{"compound": "L10 CoPt", "system": "(110) facet, 11.4 Å film", "method": "GGA-PBE", "electronic DOS in a window of about ±0.2 eV centered on the Fermi energy [states/eV per atom]": 1.284, "spin polarisation in the vicinity of the Fermi level [%]": -75.82, "maximum atom-resolved spin moment [Bohr magnetons]": 2.053}
{"compound": "hexagonal hafnium mononitride", "space_group": "No. 194", "method": "GGA-PBE", "electronic DOS in a window of about ±0.2 eV centered on the Fermi energy [states/eV per atom]": 0.254, "⟨vF⟩ [10⁵ m/s]": 5.064}
{"compound": "tetragonal CuCoAl2", "space_group": "No. 123", "system": "(110) facet, 8.0 Å film", "method": "GGA-PBE", "electronic DOS in a window of about ±0.2 eV centered on the Fermi energy [states/eV per atom]": 0.538}
{"compound": "tetragonal Si2CGe", "space_group": "No. 115", "method": "SCAN", "electronic DOS in a window of about ±0.2 eV centered on the Fermi energy [states/eV per atom]": 0.057}